formula; case; functional; remark; result
the reaction Al(N(CH3)2)I* → AlI* + N(CH3)2* on Al-terminated Al3Ta(110); -; r2SCAN+rVV10//rev-vdW-DF2; "this method puts whole depositions too far uphill; the surface itself rearranges"; ΔEr (each adsorbed species calculated separately) 0.78 eV
SiCl3 transfer from adsorbed cyclo[CH(SiCl3)CHCHCHCH] to the Si-terminated (10-11) surface of hexagonal MoSi2 to leave adsorbed Cp; -; rev-vdW-DF2; not checked against measurements; ΔEr (each adsorbed species calculated separately) 0.25 eV
breakdown of CCHCH2CCCHCHC already adsorbed on rhodium (211) into CHCCCH2CHC* and CHC*; -; rev-vdW-DF2; not checked against measurements; ΔEr (each adsorbed species calculated separately) -0.33 eV
the reaction Mo(NH)(CO)2* → MoN(CO)2* + H* on Mo/N-terminated β-Mo2N(001); -; rev-vdW-DF2; this method puts whole depositions too far uphill; ΔEr (each adsorbed species calculated separately) 0.01 eV
NH2/NH-terminated amorphous Si3N4 (4.3 NH2/nm², 4.3 NH/nm²); reaction N-H* + IMe → N* and (IMe·H)* (IMe = 1,3-dimethylimidazol-2-ylidene), in-plane cell area 1.16 nm²; ωB97M-V//r2SCAN+rVV10 with a CCSD(T) cluster correction; "not checked against measurements; its edge-sharing tetrahedra may be unusually reactive; one patch of a glass that a learned potential made; the slab has a lower form"; reaction energy to the adsorbed products, relative to the separated reactants -0.58 eV
the reaction Co(CH3C(O)CHC(CH2)O)* → Co* + CH3C(O)CHC(CH2)O* on Al/Co-terminated CoAl(110); -; RPBE//rev-vdW-DF2; "this method puts whole depositions too far uphill; may include the slab's own magnetism; the program warned about an electronic state"; ΔEr (each adsorbed species calculated separately) 0.47 eV
the reaction Ru(tmm)(CO)3* → Ru(tmm)(CO)2* + CO* on Ru/Si-terminated CsCl-type RuSi(110); tmm: trimethylenemethane; RPBE//rev-vdW-DF2; this method puts whole depositions too far uphill; ΔEr (each adsorbed species calculated separately) -1.36 eV
H2O* → OH* + H* on the Si-terminated Mo3Si(110) surface; -; RPBE//rev-vdW-DF2; not checked against measurements; ΔEr (each adsorbed species calculated separately) -0.26 eV
bare amorphous HfO2; ligand transfer O* + NbCl5 → O-NbCl4* + Cl*, which hands Cl to a top Hf atom (originally bonded to 5 O), 1.19 nm² cell; HSE06-D3(BJ)//r2SCAN+rVV10; "not checked against measurements; one patch of a glass that a learned potential made; the ligand ends on another atom"; reaction energy relative to the separated reactants, at the most favorable site found -4.22 eV
clean anatase TiO2(101); "etch step *TiCl3 + HCl(g) → *TiCl3-Cl + H (on 1 O) (HCl splitting its H-Cl bond; once the site has reacted with 3 HCl), 1.16 nm² slab cell"; rev-vdW-DF2//r2SCAN+rVV10; "not checked against measurements; other bonds change too; the product isn't quite the equation's"; energy change from the separated reactants to the product -0.73 eV
dissociation of adsorbed Ni(CH2CHCH2) into adsorbed Ni and adsorbed CH2CHCH2 on the mixed Al/Ni-terminated NiAl(110) surface; -; rev-vdW-DF2; this method puts whole depositions too far uphill; ΔEr (each adsorbed species calculated separately) 0.85 eV
the reaction CH2C(O)CHCCHC* → CHC(O)CHCCHC* + H* on Ru(0001); -; optB88-vdW//rev-vdW-DF2; not checked against measurements; ΔEr (each adsorbed species calculated separately) 0.35 eV
clean W(110) surface; "reaction SiMe3(NMe2) → C5H14NSi* + H* (by C-H scission; SiMe3(NMe2) = (dimethylamino)trimethylsilane), in-plane cell area 1.13 nm²"; r2SCAN+rVV10; not checked against measurements; reaction energy with the products still adsorbed and the surface annealed, referenced to the separated reactants -2.61 eV
*Mo(CH2CHCHCH2) → *Mo + *CH2CHCHCH2 on Mo(110); -; optB88-vdW//rev-vdW-DF2; this method puts whole depositions too far uphill; ΔEr (each adsorbed species calculated separately) 0.04 eV
the reaction Sc(CH3CH(CH2)CH3)Br2* → ScBr2* + CH3CH(CH2)CH3* on Al/Sc-terminated Al3Sc(111); -; RPBE//rev-vdW-DF2; this method puts whole depositions too far uphill; ΔEr (each adsorbed species calculated separately) 0.19 eV
adsorbate-free Si(100) with p(2×2) dimer buckling; reaction PCl3 → PCl* + Cl* + Cl*, in-plane cell area 1.18 nm²; rev-vdW-DF2//r2SCAN+rVV10; not checked against measurements; reaction energy to the adsorbed products, relative to the separated reactants -3.54 eV